{"compound": "Mg2CrH6", "space_group": "Fm-3m", "method": "r2SCAN", "n(Cr 3d) per atom summed over filled states": 5.5, "chromium 3d band centre (filled states only, Fermi level at zero) [eV]": -2.86, "n(H 1s) per atom summed over filled states": 1.4, "hydrogen 1s band centre (filled states only, Fermi level at zero) [eV]": -5.09}
{"compound": "CaBi2S4", "space_group": "Pnma", "method": "r2SCAN+rVV10", "n(Bi 6s) per atom summed over filled states": 2.0, "band center ε_6s − E_VBM of occupied Bi states [eV]": -9.98, "n(Bi 6p) per atom summed over filled states": 2.2, "n(S 3p) per atom summed over filled states": 4.9, "band center ε_3p − E_VBM of occupied S states [eV]": -2.29}
{"compound": "La3RhZn", "space_group": "C2/m", "method": "r2SCAN", "n(Zn 3d) per atom summed over filled states": 9.9, "zinc 3d band centre (filled states only, Fermi level at zero) [eV]": -7.02}
{"compound": "Ti6GaN", "space_group": "R-3", "method": "r2SCAN", "n(N 2p) per atom summed over filled states": 4.2, "nitrogen 2p band centre (filled states only, Fermi level at zero) [eV]": -5.43}
{"compound": "Sr2ZnO3", "space_group": "C2/c", "method": "r2SCAN", "n(Zn 3d) per atom summed over filled states": 9.9, "band center ε_3d − E_VBM of occupied Zn states [eV]": -4.82, "n(O 2p) per atom summed over filled states": 5.4, "band center ε_2p − E_VBM of occupied O states [eV]": -1.66}
{"compound": "C14H30O22S2Zn", "space_group": "P-1", "method": "r2SCAN+rVV10", "n(O 2p) per atom summed over filled states": 4.9, "band center ε_2p − E_VBM of occupied O states [eV]": -4.18, "n(S 3p) per atom summed over filled states": 1.5, "band center ε_3p − E_VBM of occupied S states [eV]": -7.18}
{"compound": "CsK2Sc(PO4)2", "space_group": "P-3m1", "method": "r2SCAN", "n(P 3p) per atom summed over filled states": 1.1, "band center ε_3p − E_VBM of occupied P states [eV]": -4.82, "n(O 2p) per atom summed over filled states": 5.1, "band center ε_2p − E_VBM of occupied O states [eV]": -2.53}
{"compound": "La4Mg7Si6", "space_group": "C2/m", "method": "r2SCAN", "n(La 5d) per atom summed over filled states": 2.4, "lanthanum 5d band centre (filled states only, Fermi level at zero) [eV]": -2.32, "n(La 4f) per atom summed over filled states": 0.2, "lanthanum 4f band centre (filled states only, Fermi level at zero) [eV]": -1.56, "n(Si 3p) per atom summed over filled states": 3.7, "silicon 3p band centre (filled states only, Fermi level at zero) [eV]": -2.21}
{"compound": "YRhIrGe2", "space_group": "P4/nmm", "method": "r2SCAN", "n(Y 4d) per atom summed over filled states": 2.0, "yttrium 4d band centre (filled states only, Fermi level at zero) [eV]": -2.71, "n(Rh 4d) per atom summed over filled states": 8.4, "rhodium 4d band centre (filled states only, Fermi level at zero) [eV]": -2.97, "n(Ir 5d) per atom summed over filled states": 8.1, "iridium 5d band centre (filled states only, Fermi level at zero) [eV]": -3.17}
{"compound": "CeIr2Zn20", "space_group": "Fd-3m", "method": "r2SCAN", "n(Zn 3d) per atom summed over filled states": 10, "zinc 3d band centre (filled states only, Fermi level at zero) [eV]": -7.55}
{"compound": "ScZnSn", "space_group": "P63/mmc", "method": "r2SCAN", "n(Sc 3d) per atom summed over filled states": 2.0, "scandium 3d band centre (filled states only, Fermi level at zero) [eV]": -2.08, "n(Zn 3d) per atom summed over filled states": 9.9, "zinc 3d band centre (filled states only, Fermi level at zero) [eV]": -8.09, "n(Sn 5s) per atom summed over filled states": 1.5, "tin 5s band centre (filled states only, Fermi level at zero) [eV]": -8.14}
{"compound": "Sc8Ag2Zn", "space_group": "C2/m", "method": "r2SCAN", "n(Sc 3d) per atom summed over filled states": 1.9, "scandium 3d band centre (filled states only, Fermi level at zero) [eV]": -1.06, "n(Ag 4d) per atom summed over filled states": 9.7, "silver 4d band centre (filled states only, Fermi level at zero) [eV]": -5.49, "n(Zn 3d) per atom summed over filled states": 9.9, "zinc 3d band centre (filled states only, Fermi level at zero) [eV]": -7.14}
{"compound": "Ca4Sb2Te", "space_group": "I-42d", "method": "r2SCAN+rVV10", "n(Sb 5s) per atom summed over filled states": 1.8, "band center ε_5s − E_VBM of occupied Sb states [eV]": -8.43, "n(Sb 5p) per atom summed over filled states": 5.0, "band center ε_5p − E_VBM of occupied Sb states [eV]": -1.45, "n(Te 5s) per atom summed over filled states": 1.9, "band center ε_5s − E_VBM of occupied Te states [eV]": -11.28}
{"compound": "C18H46Cl2N2O2Si2", "space_group": "P-1", "method": "r2SCAN+rVV10", "n(C 2p) per atom summed over filled states": 3.2, "band center ε_2p − E_VBM of occupied C states [eV]": -3.99, "n(O 2p) per atom summed over filled states": 4.8, "band center ε_2p − E_VBM of occupied O states [eV]": -3.12, "n(Cl 3p) per atom summed over filled states": 5.7, "band center ε_3p − E_VBM of occupied Cl states [eV]": -0.36}
{"compound": "RbVSe2", "space_group": "Fddd", "method": "r2SCAN+rVV10", "n(Rb 4p) per atom summed over filled states": 6.0, "band center ε_4p − E_VBM of occupied Rb states [eV]": -11.67, "n(V 3d) per atom summed over filled states": 3.8, "band center ε_3d − E_VBM of occupied V states [eV]": -1.98, "n(Se 4p) per atom summed over filled states": 4.8, "band center ε_4p − E_VBM of occupied Se states [eV]": -3.06}
{"compound": "Ba4CaH10", "space_group": "R-3m", "method": "r2SCAN", "n(Ba 5p) per atom summed over filled states": 6.0, "band center ε_5p − E_VBM of occupied Ba states [eV]": -12.71, "n(H 1s) per atom summed over filled states": 1.6, "band center ε_1s − E_VBM of occupied H states [eV]": -2.07}
{"compound": "Mg6IrZn", "space_group": "I4/mmm", "method": "r2SCAN", "n(Ir 5d) per atom summed over filled states": 8.8, "iridium 5d band centre (filled states only, Fermi level at zero) [eV]": -2.40, "n(Zn 3d) per atom summed over filled states": 10, "zinc 3d band centre (filled states only, Fermi level at zero) [eV]": -7.83}
{"compound": "Ac5Pu2S12", "space_group": "C2/m", "method": "r2SCAN+rVV10", "n(S 3p) per atom summed over filled states": 4.5, "band center ε_3p − E_VBM of occupied S states [eV]": -1.66}
{"compound": "Fr2NpI6", "space_group": "Fm-3m", "method": "r2SCAN+U", "n(Np 6d) per atom summed over filled states": 2.4, "n(Np 5f) per atom summed over filled states": 3.9, "band center ε_5f − E_VBM of occupied Np states [eV]": -1.29, "n(I 5p) per atom summed over filled states": 5.3, "band center ε_5p − E_VBM of occupied I states [eV]": -1.16}
{"compound": "CaMg2Ni", "space_group": "Cmcm", "method": "r2SCAN", "n(Ni 3d) per atom summed over filled states": 9.2, "nickel 3d band centre (filled states only, Fermi level at zero) [eV]": -1.40}
{"compound": "HfTiMn2", "space_group": "P4/mmm", "method": "r2SCAN", "n(Hf 5d) per atom summed over filled states": 3.3, "hafnium 5d band centre (filled states only, Fermi level at zero) [eV]": -2.15, "n(Ti 3d) per atom summed over filled states": 2.9, "titanium 3d band centre (filled states only, Fermi level at zero) [eV]": -1.47, "n(Mn 3d) per atom summed over filled states": 5.7, "manganese 3d band centre (filled states only, Fermi level at zero) [eV]": -2.28}
{"compound": "Hf3Al3C", "space_group": "Fd-3m", "method": "r2SCAN", "n(Hf 5d) per atom summed over filled states": 3.1, "hafnium 5d band centre (filled states only, Fermi level at zero) [eV]": -2.29, "n(Al 3p) per atom summed over filled states": 2.3, "aluminum 3p band centre (filled states only, Fermi level at zero) [eV]": -3.60, "n(C 2p) per atom summed over filled states": 3.3, "carbon 2p band centre (filled states only, Fermi level at zero) [eV]": -3.26}
{"compound": "Y4Mg3Pt", "space_group": "P4/mmm", "method": "r2SCAN", "n(Y 4d) per atom summed over filled states": 2.4, "yttrium 4d band centre (filled states only, Fermi level at zero) [eV]": -1.45, "n(Pt 5d) per atom summed over filled states": 9.0, "platinum 5d band centre (filled states only, Fermi level at zero) [eV]": -3.41}
{"compound": "GdGa", "space_group": "Cmcm", "method": "r2SCAN", "n(Ga 4p) per atom summed over filled states": 2.3, "gallium 4p band centre (filled states only, Fermi level at zero) [eV]": -1.73}